Simulation summary

Mo self-diffusion along the Σ17 (530)[001] symmetric tilt grain boundary in bcc Mo by RPBE (remark: the same calculation in r2SCAN missed its lab check; may depend on the cell's width) → activation energy in the easiest direction minus the bulk value -1.82 eV
Mn diffusion along the Σ9 (221)[1-10] symmetric tilt grain boundary in fcc Cu by GGA-PBEsol (remark: the same calculation in r2SCAN missed its lab check; may depend on the cell's width) → activation energy in the easiest direction minus the bulk value -0.93 eV, difference between grain-boundary and bulk activation energies plus segregation energy (lowest-barrier direction) -0.97 eV
Ga diffusion along the Σ5(210)[001] STGB in fcc Al by r²SCAN (remark: this method missed its lab check; may depend on the cell's width) → activation energy in the easiest direction minus the bulk value -0.67 eV, difference between grain-boundary and bulk activation energies plus segregation energy (lowest-barrier direction) -0.95 eV
grain boundary self-diffusion along the (10-11)[1-210] symmetric tilt boundary in hcp Ru by GGA-PBEsol (remark: the same calculation in r2SCAN missed its lab check; may depend on the cell's width) → activation energy in the easiest direction minus the bulk value -1.88 eV